Simulation summary

crystal, symmetry, system, experimental value, method, E_f [eV atom⁻¹]
hexagonal DyNi3Be2, "P6/mmm, hexagonal", -, -, r2SCAN, -0.47
monoclinic Cs2(O2)Br, "C2/m, monoclinic", -, -, rev-vdW-DF2, -1.31
rhombohedral ordered GeTe0.75S0.25, "R3m, rhombohedral", -, -, r2SCAN, -0.03
B2 ScCd, Pm-3m, -, -, r2SCAN, -0.33
rhombohedral La2Rh, "R-3m, rhombohedral", -, -, r2SCAN, -0.60
monoclinic Mg2Ge2AsP3, "C2, monoclinic", -, -, r²SCAN+rVV10, -0.38
orthorhombic InMoO4, "Cmmm, orthorhombic", -, -, r2SCAN, -1.95
rhombohedral Ce3Pt4, "R-3, rhombohedral", no spin, -, r2SCAN, -1.14
1T-VCl2, P-3m1, -, formation enthalpy = -452 kJ/mol (298 K), r²SCAN+rVV10, -1.77
rhombohedral Sc2Ni3Si, "R-3m, rhombohedral", -, -, r2SCAN, -0.71
tetragonal Mn5ZnGa4, "P4/mmm, tetragonal", -, -, r2SCAN, -0.20
tetragonal BeAl2S4, "I-42m, tetragonal", -, -, r²SCAN+rVV10, -1.26
LiMgAlMo3O12, P-1, -, -, HSE06, -2.29
Sc7Ru2Te2, Imm2, -, -, PBEsol, -0.69
cubic Zr3TlC, "Pm-3m, cubic", no spin, -, r2SCAN, -0.53
rhombohedral ordered CdTe0.5S0.5, "R3m, rhombohedral", -, -, HSE06+D3, -0.56